Simulation summary

Compound & Space group & System & Functional & Remark & Result \\
\hline
a-InGaZnO4 with OH coverage of 6.9 nm⁻² & - & Sn atom (in C2H7OSn; bonded to O and 2 C, and to O of the surface) of the adsorbed product of the step O-SnMe3* + H2O → O-SnMe2(OH)* + CH4 (earlier: SnMe4 binds at O-H and loses Me as CH4), 0.86 nm⁻² coverage & r²SCAN on r²SCAN+rVV10 geometries & one small patch, and a learned potential made the glass; the surface is metastable, as it has a lower form; the product may have lower forms & ground-state partial charge on Sn from Bader analysis 1.92 e; Bader charge on core-ionised Sn, counting the hole's positive charge 2.12 e; gain in QTAIM electron population of the adsorbate due to the core hole (exaggerates the charge transfer) 0.23 \\
V2N & P-31m, #162 & Sn hopping between interstitial positions & r2SCAN meta-GGA & - & Q_B(Sn, TS) from Bader charge analysis -0.86 e; Sn magnetic moment at the saddle point 0 μB; saddle-point relaxation volume 25.9 Å³; shortest Sn–V separation in the transition-state geometry 2.35 Å; shortest Sn–N separation in the transition-state geometry 2.79 Å \\